ωB97M-V//ωB97X-D3(BJ) gives the gas-phase dissociative electron attachment e⁻ + GeCl2(NHMe2) → GeCl2⁻ + HNMe2 (remark: not checked against measurements) a 0 K thermochemical limit for the reaction of -0.28 eV.

harmonic transition-state theory on r²SCAN+rVV10//rev-vdW-DF2 predicts that *CH3NH → *CH3N + *H over Mo(321) (remark: the same calculation in rev-vdW-DF2 missed its lab check on barriers) has a log10 of the rate constant of the forward reaction in s⁻¹ at 200 °C of 4.2, a log10 of the rate constant of the forward reaction in s⁻¹ at 300 °C of 5.8, a log10 of the rate constant of the forward reaction in s⁻¹ at 400 °C of 6.9 and a common logarithm of the rate constant of the back reaction in s⁻¹ per site, at 300 °C and unit coverages of -0.8.

DFT-LDA predicts that wurtzite GaN with Sc on 50% of the cation sites, with the dopants filling adjacent basal planes in turn (stress-free, Ga24Sc24N48 cell) has an a of 3.302 Å and a c-axis length of 5.256 Å.

a mean-field microkinetic model on rev-vdW-DF2 (worse than guessing on published processes) gives thermal ALD of NiSi2 on Si-terminated NiSi2(111) using Ni(PF3)4 and then SiH3N(CH3)2 (doses: 10 Pa for 2 s then 100 Pa for 10 s, with 5 s purges) (remark: this model missed its lab check; no growth of NiSi2; that may be false, as this functional puts deposition too far uphill) a net Ni growth per cycle at 200 °C of 0.00 atoms/nm², a net Si growth per cycle at 200 °C of 0.00 atoms/nm², a net Ni growth per cycle at 300 °C of 0.00 atoms/nm², a net Si growth per cycle at 300 °C of 0.00 atoms/nm², a net Ni growth per cycle at 400 °C of 0.00 atoms/nm² and a net Si growth per cycle at 400 °C of 0.00 atoms/nm².

LDA on r²SCAN+rVV10 geometries predicts that Y replacing Al at the 180° (10-10) DW in wurtzite-phase AlN (zigzag IDB*, εxx = εyy = +4% with z along the polar axis, charge q = 0, 1 defect per 94 Å² of domain wall) (remark: not checked against measurements) has a binding energy of the defect to the domain wall, positive for attraction of 0.205 eV and a magnitude of the energy change of the defect from one domain to the other of 0.000 eV.

transition-state theory on RPBE//r²SCAN+rVV10 predicts that the reaction Si2Cl6(g) + H* → SiCl3* + SiHCl3(g) (exchange with a surface group; the two bonds swap partners) at a surface Ge atom next to Si on H-terminated Si(001)-(2×1) (simulation box cross-sectional area: 2.36 nm2) (remark: not checked against measurements; a lower path may exist) has a log10 of the barrier-crossing rate in s⁻¹ per vacant site from the gas phase at 400 °C and 1 Torr of -22.1, a log10 of the barrier-crossing rate in s⁻¹ per vacant site from the gas phase at 600 °C and 1 Torr of -16.7, a log10 of the barrier-crossing rate in s⁻¹ per vacant site from the gas phase at 800 °C and 1 Torr of -13.3 and a log10 of the barrier-crossing rate in s⁻¹ per vacant site from the gas phase at 1000 °C and 1 Torr of -10.9.

harmonic transition-state theory on r²SCAN+rVV10//rev-vdW-DF2 predicts that the Ir(C2H5)(CO)3* fragmentation step giving Ir(CO)3* + C2H5* on an Ir(111) slab (remark: the same calculation in rev-vdW-DF2 missed its lab check on barriers; a ligand is bound by another atom than usual; the barrier may be far too high, as the path may not begin at the reactant's lowest pose) has a log10 of the rate constant of the forward reaction in s⁻¹ at 200 °C of -1.5, a log10 of the rate constant of the forward reaction in s⁻¹ at 300 °C of 1.2 and a log10 of the rate constant of the forward reaction in s⁻¹ at 400 °C of 3.1.

HSE06//r²SCAN+rVV10 gives HF-adsorbed fluorinated β-Ga2O3(010) (2.9 HF nm⁻², rearranged termination with terminal and bridging F) (periodic surface cell, 1.37 nm² in area) (remark: a rebuilt layer, which a real surface needn't reach) a change in vacuum level on surface modification, aligned to the potential in the slab interior of -1.15 eV.

DFT (PBEsol) predicts that the (211) twin boundary in β-tin (remark: not checked against measurements; a lower structure may exist; the work of separation may be too high; the cut leaves faces that lie above the crystal's plain ones; may depend on the cell's size) has a separation energy of 1.16 J m⁻².

ωB97M-V/C-PCM//B3LYP-D4 predicts that the aqueous oxidation of the Si-Si bond of SiH2-Si on an edge of a ten-atom cage cut from silicon and capped with H, as on a (100) face (a cluster model of silicon) by HO2⁻ (3 further explicit waters, etchant at 1 mol/L, multistep oxidation) (remark: this method missed its lab check; the change with temperature is unreliable) has a decadic logarithm of the Eyring–Polanyi rate per bond in s⁻¹ at 80 °C with etchant at 1 mol dm⁻³ of 5.6.

DFT (PBEsol) predicts that wurtzite-structure AlN with 8.33% of its cation sites occupied by Lu (0 GPa, Al44Lu4N48 quasirandom supercell, single configuration) (remark: the same calculation in r2SCAN+rVV10 missed its lab check) has a kt² of 10.0 %.

rev-vdW-DF2 predicts that the Si-terminated TaSi2(10-12) surface with one Si atom at 0.4 Å depth replaced by Cl (chlorine relaxes away from the ideal site) has a Cl z-coordinate relative to the top atoms of the clean slab (positive towards vacuum) of 0.41 Å, an off-center displacement of Cl of 1.58 Å, a shortest Cl–Ta distance of 2.48 Å, a Bader effective charge of Cl of -0.62 e and a largest atomic displacement in the host lattice of 0.15 Å.

detailed balance with unit sticking on RPBE//rev-vdW-DF2 predicts that CO2 adsorbed on the nitrogen-terminated (10-11) face of epsilon-phase TaN (remark: the same calculation in rev-vdW-DF2 missed its lab check on binding energies) has a log10 k_des(200 °C) in s⁻¹ of 0.3, a log10 k_des(300 °C) in s⁻¹ of 3.2 and a log10 k_des(400 °C) in s⁻¹ of 5.2.

PBEsol ΔSCF on HSE06 geometries predicts that an In atom (bonded to 6 O at 2.12 to 2.27 Å; 6.6 Å into the amorphous In3GaZn2O8 from the interface) in a stack of bilayer of a-HfO2 on top of a-In3GaZn2O8 (remark: atoms' shifts narrowly missed their lab check; one small model of the interface) has an In 3d binding energy shift relative to the average inside the amorphous In3GaZn2O8 of -0.37 eV, an In 3d binding-energy shift in the initial-state approximation, referenced to the mean line inside the amorphous In3GaZn2O8 layer of -0.39 eV and a final-state contribution to the In 3d core-level shift relative to the mean line inside the amorphous In3GaZn2O8 of 0.02 eV.

LAK on r²SCAN geometries predicts that an O atom (bonded to 2 In, 1 Ga and 1 Zn; to 1 In, 1 Ga and 1 Zn without the defect; 3.10 Å from the defect) at an O vacancy (charge 0; the missing O was bonded to 1 In, 1 Ga and 2 Zn; nearest metals Zn at 1.7 Å, Ga at 1.8 Å, Zn at 2.3 Å, In at 2.4 Å and Zn at 2.9 Å) in amorphous InGaZnO4 generated with a cooling rate of 3 K/ps (remark: such values missed their lab check; a learned potential made the glass; the sign means little, as η is near 1) has a ¹⁷O quadrupole coupling constant (C_Q) of 2.63 MHz.

a collision-limit estimate on PBE0-D3(BJ) gives the gas-phase reaction [In(NHtBu)3]2 → 2 In(NHtBu)3 (remark: not checked against measurements) a log10 of an upper bound on the high-pressure rate constant in s⁻¹ at 200 °C of -0.6, a log10 of an upper bound on the high-pressure rate constant in s⁻¹ at 300 °C of 3.5 and a log10 of an upper bound on the high-pressure rate constant in s⁻¹ at 400 °C of 6.3.